DFT results

formula; space group; system; functional; remark; result
rhombohedral Sc2Pd4ZnIn; R-3m, #166; -; HSE06; -; electronic DOS in a window of about ±0.2 eV centered on the Fermi energy 0.421 states/eV per atom
orthorhombic CaPdCd; Pnma, #62; Ca_Cd^0, calculated in a cell of 24 atoms; LDA; -; electronic DOS in a window of about ±0.4 eV centered on the Fermi energy 0.428 states/eV per atom
trigonal K3ScTa2O9; P-3m1, #164; Vac_O^0 (next to 1 Sc and 1 Ta), calculated in a cell of 30 atoms; r2SCAN; -; "mean outward relaxation of the nearest neighbours around the defect 0.298 Å; max. displacement of host atoms 0.310 Å"
Pd10Au2InBi3; Pmmm; -; PET-OMAD-S (machine-learned potential); -; ΔH_f -0.26 eV/atom
orthorhombic CoSn4 (010); Ccce, #68; 17.2 Å thin film; HSE06; -; calculated bandgap energy 0.00 eV
MnFe2Al; I4/mmm; Bi substituting for Mn, 1 in 8; BEEF-vdW; -; "total spin magnetic moment of the cell 2.001 μ_B; maximum spin magnetic moment on a single atom 2.261 μ_B"
In3Ga4P7; R3m; -; HSE06; -; ΔH_f -0.40 eV/atom
monoclinic Tl2Sn2S3; C2/c, #15; Vac_S^0 (2-fold site), calculated in a cell of 28 atoms; r2SCAN; -; "mean outward relaxation of the nearest neighbours around the defect -0.264 Å; max. displacement of host atoms 0.323 Å"
monoclinic Cs2AcBiTe4; P2/m, #10; -; HSE06; doubtful; conduction-band effective mass 0.27 m₀
monoclinic ZrTaC (110); C2/m, #12; 12.1 Å thin film; AM05; -; electronic DOS in a window of about ±0.2 eV centered on the Fermi energy 0.737 states/eV per atom
monoclinic Mn3Pd7; C2/m, #12; -; LDA; "not the ground state; doubtful: it includes the strain energy of another functional's geometry"; ΔH_f -0.08 eV/atom
AuAg2In; I4/mmm; Pb substituting for Ag, 1 in 18; PBEsol; -; electronic DOS in a window of about ±0.4 eV centered on the Fermi energy 0.279 states/eV per atom
orthorhombic MoSSe; Pnnm, #58; -; HSE06+D3; -; calculated direct gap E_g,dir 1.889 eV
Ti4InN2Se; Amm2; -; HSE06; -; electronic DOS in a window of about ±0.4 eV centered on the Fermi energy 0.393 states/eV per atom
rhombohedral Mn2Fe2Co; R-3m, #166; -; MEAM (force field); -; "elastic stiffness c44 38.34 GPa; ν (Hill average) 0.366; longitudinal sound speed in the polycrystalline material 5.434 km s⁻¹; isotropic aggregate V_S 2.499 km s⁻¹; Debye temperature from elastic constants 367.1 K"
Rb2Na2ThO4; C2/m; Pb substituting for Na, 1 in 6; PBEsol; -; "calculated widest DOS gap near the Fermi level E_F 1.662 eV; calculated highest occupied to lowest unoccupied eigenvalue gap 0.241 eV"
CaLa; P4/nmm; -; r2SCAN; -; ΔH_f 0.02 eV/atom
orthorhombic Cu3GeO4; Pmn21, #31; -; HSE12; -; maximum spin magnetic moment on a single atom 0.667 μ_B
hexagonal VCo7; P-6m2, #187; Va_Co^0 (site 1 of 3), supercell size: 24 atoms, chemical potential limit: V-rich; PET-OMat-S (machine-learned potential); -; formation energy 2.07 eV
chalcopyrite ZnSiAs2; I-42d; -; r2SCAN; -; median optical excitation energy 4.263 eV
monoclinic Mg2ZrIr3; P2/m, #10; -; r2SCAN; -; "a 4.482 Å; lattice constant b 6.285 Å; unit cell dimension c 7.066 Å"
triclinic MnBiVO5; P-1, #2; Mo_V, site fraction 1/4; PBEsol; -; "total spin magnetic moment of the cell 1 μ_B; maximum spin magnetic moment on a single atom 3.963 μ_B"
tetragonal Hf2MnRh; P4/mmm, #123; Mn_Rh^0, calculated in a cell of 32 atoms; r2SCAN; -; "mean outward relaxation of the nearest neighbours around the defect -0.038 Å; max. displacement of host atoms 0.038 Å"
orthorhombic CaGe2O5; Pbam, #55; Nb_Ge (6-fold site), site fraction 1/8; HSE06; -; "a 7.396 Å; lattice constant b 8.311 Å; unit cell dimension c 5.827 Å; mean dopant-site bond length (CN = 6) 2.022 Å; volume change per atom 3.112 %"